First-principles data

Formula  Space group  System  Method  Result  observed
ordered Sn₀.₅GeSi₁.₅N₄  Pm, No. 6  C_N (site 2 of 8), 6.25% C-doped  DFT (PBEsol)  unit-cell edge length a 7.949 Å; b lattice parameter 3.040 Å; unit cell dimension c 8.045 Å; average distance from the dopant site to its 3 nearest neighbors 1.826 Å; ΔV/V (per-atom volumes) 1.487 %  -
zinc-blende SiC  -  -  DFT (PBEsol)  unit-cell edge length a 4.367 Å  a = 4.348 Å (β (sphalerite), 298 K)
ordered Ta₀.₅Nb₀.₅C  P6̄m2, No. 187  -  DFT (PBE)  unit-cell edge length a 3.144 Å; unit cell dimension c 10.73 Å  -
SnC  P63mc  N substituting for C (site 2 of 2), 25% N  DFT (r2SCAN)  unit-cell edge length a 3.597 Å; unit cell dimension c 11.61 Å; average distance from the dopant site to its 4 nearest neighbors 2.187 Å; ΔV/V (per-atom volumes) 1.089 %  -
B3 AlP  -  -  DFT (PBEsol)  unit-cell edge length a 5.477 Å; crystallographic density D_x 2.343 g/cm3; mean NN distance 2.372 Å; mean bond length at the P site for 4-fold coordination 2.372 Å  a = 5.451 Å (cubic), density = 2.4 g/cm³ (cubic, 300 K)
GeSi₂  P1, No. 1  In_Ge (site 4 of 4), 1 out of 12  DFT (PBEsol)  unit-cell edge length a 3.909 Å; b lattice parameter 7.828 Å; unit cell dimension c 8.760 Å; average distance from the dopant site to its 4 nearest neighbors 2.538 Å; ΔV/V (per-atom volumes) 1.129 %  -
Bi2Se3  -  sheet  DFT (PBEsol)  unit-cell edge length a 4.111 Å; mean NN distance 2.885 Å; thickness d from the bottommost to the topmost atom 6.977 Å; mean bond length at the Bi site for 6-fold coordination 2.949 Å  -
Ga4TeSe2S  P3m1  Si substituting for Ga (site 3 of 4), 1 in 16  PBE+D3(BJ)  unit-cell edge length a 3.816 Å; unit cell dimension c 15.81 Å; average distance from the dopant site to its 4 nearest neighbors 2.542 Å; ΔV/V (per-atom volumes) -0.740 %  -